Compound & Space group & System & Functional & Remark & Result \\
\hline
lithium hafnium chloride LiHf2Cl6 & P-31m & 2 GPa & WC+SOC & - & density of states within about 0.2 eV of the Fermi level 0.753 states/eV per atom \\
CoIr3 intermetallic & I4/mmm & lattice parameters set to CoPt3 values & r2SCAN meta-GGA & - & density of states within about 0.2 eV of the Fermi level 0.810 states/eV per atom; mean Fermi velocity 4.492 10⁵ m/s; spin polarisation near the Fermi level -17.20 %; largest spin moment on one atom 2.166 μB \\
WTiS3Se & R3m & - & HSE06+D3(BJ) & - & density of states within about 0.2 eV of the Fermi level 0.194 states/eV per atom \\
tantalum aluminum germanide Ta4AlGe & I422 & - & DFT-LDA & - & density of states within about 0.2 eV of the Fermi level 0.602 states/eV per atom \\
barium iridium zinc sulfide Ba2IrZnS6 & Fm-3m & - & WC & - & density of states within about 0.2 eV of the Fermi level 1.240 states/eV per atom \\
titanium nickel silicide TiNi2Si3 & R3m & 4.5 GPa & HLE17 & - & density of states within about 0.2 eV of the Fermi level 0.349 states/eV per atom \\
LaNi4Al3 intermetallic & R-3m & - & r2SCAN meta-GGA & - & density of states within about 0.2 eV of the Fermi level 0.529 states/eV per atom \\
hafnium gold copper carbide Hf4AuCuC2 & P-6m2 & - & WC & - & density of states within about 0.2 eV of the Fermi level 0.719 states/eV per atom \\
Nb5Mn intermetallic & Cmmm & - & optB88-vdW & - & density of states within about 0.2 eV of the Fermi level 0.981 states/eV per atom \\
Sr3Tl intermetallic & P4/mmm & - & GGA-PBEsol & doubtful & density of states within about 0.2 eV of the Fermi level 0.996 states/eV per atom; Poisson's ratio (Hill average) 0.230; transverse speed of sound in a polycrystal 1.616 km/s; elastic Debye temperature 152.8 K \\
strontium barium yttrium telluride SrBa2YTe4 & P2/m & lattice parameters set to SrCa2YTe4 values & BEEF-vdW & - & density of states within about 0.2 eV of the Fermi level 0.282 states/eV per atom \\
AgNiSn intermetallic & F-43m & - & M06-SX & - & density of states within about 0.2 eV of the Fermi level 0.358 states/eV per atom; mean Fermi velocity 12.36 10⁵ m/s \\
V7Cu intermetallic & I4/mmm & - & GGA-PBEsol & - & density of states within about 0.2 eV of the Fermi level 1.187 states/eV per atom \\
MoIrRh3Ni3 intermetallic & P-4m2 & - & DFT-LDA & - & density of states within about 0.2 eV of the Fermi level 1.560 states/eV per atom \\
Ca2Rh intermetallic & I4/mcm & - & HSE06 hybrid DFT & - & density of states within about 0.2 eV of the Fermi level 0.466 states/eV per atom; shear modulus (Hill average) 20.98 GPa; Young's modulus (Hill average) 54.49 GPa; energy relative to the Fm-3m structure -112.0 meV/atom; Poisson's ratio (Hill average) 0.298; longitudinal speed of sound in a polycrystal 4.327 km/s \\
D0a Ni3Nb & - & uniaxial strain ∥ [100]: -3%, transverse dimensions constant & GGA-PBEsol & - & density of states within about 0.2 eV of the Fermi level 0.631 states/eV per atom; energy relative to the unstrained cell 14.20 meV/atom; uniaxial stress, positive in tension -13.13 GPa \\
CoPt2Cu intermetallic & P4/mmm & - & r2SCAN meta-GGA & - & density of states within about 0.2 eV of the Fermi level 0.671 states/eV per atom; mean Fermi velocity 4.814 10⁵ m/s; spin polarisation near the Fermi level -49.59 %; shear modulus (Hill average) 88.82 GPa; Young's modulus (Hill average) 234.9 GPa; elastic constant C11 403.5 GPa \\
A15 AuTa3 & - & biaxially strained by -2% in the (111) plane & DFT-LDA & - & density of states within about 0.2 eV of the Fermi level 1.391 states/eV per atom \\
ScHfSn & P4/nmm & - & DFT-LDA & - & density of states within about 0.2 eV of the Fermi level 0.684 states/eV per atom \\
SrNiCuAu intermetallic & Pm & biaxially strained by +0.5% in the (100) plane & r2SCAN meta-GGA & - & density of states within about 0.2 eV of the Fermi level 0.462 states/eV per atom; energy relative to the unstrained cell 0.323 meV/atom; mean in-plane stress, positive in tension 0.536 GPa \\
manganese cobalt germanide Mn2CoGe & P4/mmm & biaxially strained by +1.5% in the (001) plane & rVV10 & - & density of states within about 0.2 eV of the Fermi level 0.805 states/eV per atom; mean Fermi velocity 2.111 10⁵ m/s; spin polarisation near the Fermi level -30.36 %; largest spin moment on one atom 2.264 μB; magnetocrystalline anisotropy (positive for an easy axis) 0.067 meV/atom; magnetocrystalline anisotropy per volume (positive for an easy axis) 0.864 MJ/m³ \\
LaGa6Al intermetallic & P4/mmm & uniaxial strain ∥ [110]: +1% & r2SCAN meta-GGA & doubtful & density of states within about 0.2 eV of the Fermi level 0.353 states/eV per atom; energy relative to the unstrained cell -0.458 meV/atom \\
LaNi2Ga intermetallic & P63/mmc & - & GGA-PBEsol & - & density of states within about 0.2 eV of the Fermi level 0.731 states/eV per atom \\
palladium silver antimonide Pd2AgSb & P4/mmm & - & DFT-LDA & - & density of states within about 0.2 eV of the Fermi level 0.465 states/eV per atom; mean Fermi velocity 6.345 10⁵ m/s \\
ZrCu2Sn intermetallic & P63/mmc & biaxially strained by -3.6% in the (0001) plane & HSE06 hybrid DFT & - & density of states within about 0.2 eV of the Fermi level 0.088 states/eV per atom \\
BaMgPb intermetallic & P4/nmm & - & HISS & - & density of states within about 0.2 eV of the Fermi level 0.071 states/eV per atom; shear modulus (Hill average) 22.25 GPa; Young's modulus (Hill average) 53.89 GPa; elastic constant C11 67.24 GPa; elastic constant C12 12.16 GPa; elastic constant C13 18.97 GPa \\
Pt3Ag2Cu2 & C2/m & - & GGA-PBEsol & - & density of states within about 0.2 eV of the Fermi level 0.603 states/eV per atom \\
scandium bismuth selenide Sc4BiSe3 & Pmmm & uniaxial strain ∥ [010]: +2.4% & HLE17 & - & density of states within about 0.2 eV of the Fermi level 0.735 states/eV per atom \\
tungsten tantalum molybdenum carbide WTa2Mo2C5 & R3m & - & GAM & - & density of states within about 0.2 eV of the Fermi level 0.492 states/eV per atom \\
Zr2Co2Au & Immm & - & r2SCAN meta-GGA & doubtful: the cells may be in different spin or electronic states, so their differences needn't come from the stated change & density of states within about 0.2 eV of the Fermi level 0.549 states/eV per atom \\
NiCuAl2 intermetallic & P4/mmm & - & TM & - & density of states within about 0.2 eV of the Fermi level 0.238 states/eV per atom; mean Fermi velocity 8.819 10⁵ m/s \\
SrCo3 intermetallic & R-3m & lattice parameters set to SrCu3 values & HSE12s & - & density of states within about 0.2 eV of the Fermi level 0.372 states/eV per atom; spin polarisation near the Fermi level -14.06 %; largest spin moment on one atom 2.065 μB \\